DFT results

Crystal  System  Theory  Remark  Result
non-crystalline SiO2 with 4.1 surface OH groups per square nanometer  reaction O-H* + Hf(NMe2)4 → O-Hf(NMe2)3* + HNMe2 (Hf(NMe2)4 = tetrakis(dimethylamido)hafnium) at a full inhibitor layer of HCOOH (bound by HCOOH + OH* → CHO2* + H2O; 4.1 per nm²), less one molecule per cell,, 10 Pa gas pressure, 1.45 nm² cell  transition-state theory on r2SCAN+rVV10  not checked against measurements; one patch of a glass that a learned potential made; the slab has a lower form; with estimated vibrations  Arrhenius-form activation energy for release of the gaseous product from the surface at 250 °C 0.46 eV; log10 of the pre-exponential factor for product desorption in s⁻¹ at 250 °C 16.8; log10 of the first-order rate constant for desorption of the gaseous product in s⁻¹ at 250 °C 12.4
a-Si3N4 slab terminated by NH2 (4.3 nm⁻²) and NH (4.3 nm⁻²)  reaction [C5H7O2]* + Ru(chd)(CO)3 → [C5H7O2]Ru(chd)(CO)2* + CO (Ru(chd)(CO)3 = tricarbonyl(1,3-cyclohexadiene)ruthenium) at a full inhibitor layer of acetylacetone (enol) (bound by Hacac + NH2* → C5H7O2* + NH3; 3.4 per nm²), 10 Pa gas pressure, 1.16 nm² cell  transition-state theory on HSE06-D3(BJ)//r2SCAN+rVV10  not checked against measurements; its edge-sharing tetrahedra may be unusually reactive; one patch of a glass that a learned potential made; the slab has a lower form; with estimated vibrations  Arrhenius-form activation energy for release of the gaseous product from the surface at 250 °C 0.16 eV; log10 of the first-order rate constant for desorption of the gaseous product in s⁻¹ at 250 °C 12.4
non-crystalline Al2O3 with 7.2 surface OH groups per square nanometer  reaction O-H* + SiH2Cl2 → O-SiH2Cl* + HCl, 10 Pa gas pressure, 1.11 nm² cell  transition-state theory on optB88-vdW//r2SCAN+rVV10  not checked against measurements; one patch of a glass that a learned potential made; other bonds change too; the slab has a lower form  Arrhenius-form activation energy for release of the gaseous product from the surface at 250 °C 0.42 eV; log10 of the first-order rate constant for desorption of the gaseous product in s⁻¹ at 250 °C 11.1
non-crystalline HfO2 with 6.7 surface OH groups per square nanometer  reaction OH* + HCOOH → O2CH* + H2O, 10 Pa gas pressure, 1.19 nm² cell  transition-state theory on ωB97M-V//r2SCAN+rVV10  not checked against measurements; an upper limit; one patch of a glass that a learned potential made  Arrhenius-form activation energy for release of the gaseous product from the surface at 250 °C 1.07 eV; log10 of the first-order rate constant for desorption of the gaseous product in s⁻¹ at 250 °C 6.7